With rVV10, we obtain for monoclinic Ga₂Al₂Te₅Se (Cm) a me* of 0.09 m_0.